At the rev-vdW-DF2 level, a sheet of trigonal HfNbSnS₆ (P312) (thickness 1 layer) shows a density of states within about 0.2 eV of the Fermi level of 0.259 states/eV per atom. According to HSE, the (100) surface of RuIn3 (Pnma) (10.9 Å film) has a density of states within about 0.2 eV of the Fermi level of 0.380 states/eV per atom. According to rev-vdW-DF2, the (001) tetragonal MnIr₄ surface (I4/m) (film 7.6 angstroms in thickness) (remark: not the ground state) has a density of states within about 0.2 eV of the Fermi level of 1.323 states/eV per atom, a spin polarisation near the Fermi level of 10.21 % and a largest spin moment on one atom of 3.721 μB. According to SOGGA, tetragonal Sc₂Pd₂Ag (P4/mbm) (remark: doubtful) has a density of states within about 0.2 eV of the Fermi level of 0.858 states/eV per atom. At the DFT-LDA level, D019 TiCo₃ (P6₃/mmc) shows a density of states within about 0.2 eV of the Fermi level of 1.536 states/eV per atom and a largest spin moment on one atom of 0.000 μB. According to HSE, tetragonal Ti₂Ru₃Ni₂Al₃ (P4mm) has a density of states within about 0.2 eV of the Fermi level of 0.193 states/eV per atom. At the GGA-PBEsol level, AuBi2Sb (R-3m) shows a density of states within about 0.2 eV of the Fermi level of 0.465 states/eV per atom and a mean Fermi velocity of 12.04 10⁵ m/s. At the r²SCAN+rVV10 level, the (001) monoclinic Ti₂NiAs surface (P2₁/m) (film 13.1 angstroms in thickness) shows a density of states within about 0.2 eV of the Fermi level of 0.978 states/eV per atom.